- ordered Mg0.5Zn0.5O (C2/m, No. 12): DFT (PBEsol) d_min(Zn–any atom) 2.123 Å